Calculated properties

With r²SCAN+rVV10, we obtain for hexagonal Mn2CrTe3 (P6322, hexagonal) a density of 6.34 g/cm³, a cohesive energy of 3.50 eV/atom and a states at Fermi level of 0.23 per eV per atom.

Calculations on trigonal Li2Mg4GeAs2 (P3m1, trigonal) with DFT (r2SCAN) yield a density of 3.03 g/cm³, an energy above competing phases of 12 meV/atom and a cohesive energy of 2.88 eV/atom.

Calculations on Mg2Ta2Os3Pt (P42/mcm) with DFT-PBE yield a density of 15.50 g/cm³, an energy above competing phases of 28 meV/atom, a cohesive energy of 6.62 eV/atom and a states at Fermi level of 0.17 per eV per atom.

With DFT (r2SCAN), we obtain for PbHgO3 (R-3c) a density of 10.75 g/cm³, an energy above competing phases of 33 meV/atom, a cohesive energy of 3.07 eV/atom and a states at Fermi level of 0.05 per eV per atom.

With r²SCAN+U, we obtain for Ruddlesden-Popper Sr2TiO4 (I4/mmm, tetragonal) a density of 5.00 g/cm³ and an energy above competing phases of -11 meV/atom. In the lab, it shows a density of 4.7 g/cm³.

With r²SCAN+rVV10, we obtain for orthorhombic Rb2Te3 (Cmc21, orthorhombic) a density of 4.56 g/cm³, an energy above competing phases of -19 meV/atom and a cohesive energy of 2.70 eV/atom.

Calculations on orthorhombic CsTaWO6 (Ima2, orthorhombic) with DFT (r2SCAN) yield a density of 7.00 g/cm³ and a cohesive energy of 6.47 eV/atom.

With DFT (r2SCAN), we obtain for YFeN2 (I-42d) a density of 5.11 g/cm³ and a cohesive energy of 5.46 eV/atom.

Calculations on tetragonal Tl4PbSe3 (I4/mcm, tetragonal) with DFT-PBE yield a density of 8.76 g/cm³, an energy above competing phases of 30 meV/atom, a cohesive energy of 2.75 eV/atom and a states at Fermi level of 0.006 per eV per atom. Measurements on Tl4PbSe3 (tetragonal, P4/ncc) find a density of 9.05 g/cm³ (experimental density).

With r²SCAN+U+rVV10, we obtain for monoclinic CoCl2·2H2O (C2/m, monoclinic) a density of 2.59 g/cm³ and an energy above competing phases of -6 meV/atom. In the lab, it shows a density of 2.477 g/cm³ (298 K, specific gravity 25/25 C).

With DFT (r2SCAN), we obtain for tetragonal LiMnPdF6 (P42nm, tetragonal) a density of 4.32 g/cm³, an energy above competing phases of 41 meV/atom and a cohesive energy of 4.00 eV/atom.

Calculations on orthorhombic Li2BaSi (Pmmn, orthorhombic) with hybrid DFT (HSE06) yield a density of 3.04 g/cm³ and an energy above competing phases of -30 meV/atom. In experiments on it, the density is 2.99 g/cm³ (X-ray density).

Calculations on tetragonal NaMgSb (P4/nmm, tetragonal) with DFT (r2SCAN) yield a density of 3.41 g/cm³, an energy above competing phases of -118 meV/atom and a cohesive energy of 2.44 eV/atom.

Calculations on AcSb2 (Cmce) with r²SCAN+rVV10 yield a density of 7.81 g/cm³, an energy above competing phases of -7 meV/atom, a cohesive energy of 4.15 eV/atom and a states at Fermi level of 0.31 per eV per atom.

Calculations on AuPS4 (C2/c) with DFT (r2SCAN) yield a density of 3.47 g/cm³ and a cohesive energy of 3.32 eV/atom.

With r²SCAN+rVV10, we obtain for tetragonal NbSeBr (P-4m2, tetragonal) a density of 5.86 g/cm³, an energy above competing phases of 20 meV/atom and a cohesive energy of 4.74 eV/atom.

With DFT (r2SCAN), we obtain for B1 PbS a density of 7.45 g/cm³ and a cohesive energy of 3.55 eV/atom. In the lab, it shows a density of 7.5 g/cm³ (cubic) and a cohesive energy of 137 kcal/mol.

With DFT (r2SCAN), we obtain for tetragonal BaLaMgTaO6 (I-4, tetragonal) a density of 7.31 g/cm³, an energy above competing phases of 20 meV/atom and a cohesive energy of 6.64 eV/atom.

Calculations on NaGaTe2 (I4/mcm) with DFT (r2SCAN) yield a density of 4.96 g/cm³, an energy above competing phases of 8 meV/atom and a cohesive energy of 2.83 eV/atom.

Calculations on tetragonal CaMgAu5 (I-4m2, tetragonal) with DFT (r2SCAN) yield a density of 12.82 g/cm³, an energy above competing phases of -10 meV/atom, a cohesive energy of 3.56 eV/atom and a states at Fermi level of 0.32 per eV per atom.

With DFT (r2SCAN), we obtain for LiCaCoF6 (P-31c) a density of 3.48 g/cm³, an energy above competing phases of 90 meV/atom and a cohesive energy of 4.53 eV/atom.

Calculations on orthorhombic K2HfO3 (Cmcm, orthorhombic) with DFT (r2SCAN) yield a density of 4.76 g/cm³ and a cohesive energy of 5.48 eV/atom.

Calculations on cubic Ni2TaGa (Fm-3m, cubic) with DFT (r2SCAN) yield a density of 11.77 g/cm³, an energy above competing phases of 2 meV/atom, a cohesive energy of 5.39 eV/atom and a states at Fermi level of 0.48 per eV per atom.

Calculations on monoclinic Sr2Lu2O5 (P21/m, monoclinic) with DFT (r2SCAN) yield a density of 7.52 g/cm³, an energy above competing phases of 48 meV/atom and a cohesive energy of 6.38 eV/atom.

With r²SCAN+U+rVV10, we obtain for hexagonal CrRuBr6 (P-62m, hexagonal) a density of 4.82 g/cm³ and an energy above competing phases of 22 meV/atom.

Calculations on orthorhombic BaSc2F8 (Cmmm, orthorhombic) with DFT (r2SCAN) yield a density of 3.08 g/cm³ and a cohesive energy of 5.77 eV/atom.

With DFT-PBE, we obtain for cubic LiVFeGe (F-43m, cubic) a density of 6.61 g/cm³, an energy above competing phases of 7 meV/atom and a cohesive energy of 4.21 eV/atom.

With r²SCAN+rVV10, we obtain for trigonal Nb3TeBr4Cl3 (P3m1, trigonal) a density of 4.80 g/cm³, an energy above competing phases of 2 meV/atom and a cohesive energy of 4.25 eV/atom.

Calculations on orthorhombic LiCo(CN2)2 (Pnnm, orthorhombic) with DFT (r2SCAN) yield a density of 3.26 g/cm³, an energy above competing phases of 81 meV/atom and a cohesive energy of 5.25 eV/atom.

Calculations on orthorhombic Mn3As2 (Ibam, orthorhombic) with DFT (r2SCAN) yield a density of 5.02 g/cm³ and a cohesive energy of 3.52 eV/atom.

Calculations on orthorhombic VWSi (Pnma, orthorhombic) with DFT (r2SCAN) yield a density of 10.65 g/cm³, a cohesive energy of 6.11 eV/atom and a states at Fermi level of 0.58 per eV per atom.

Calculations on tetragonal Tl2CdTe4 (I-4, tetragonal) with r²SCAN+rVV10 yield a density of 6.81 g/cm³, an energy above competing phases of 81 meV/atom and a cohesive energy of 2.52 eV/atom.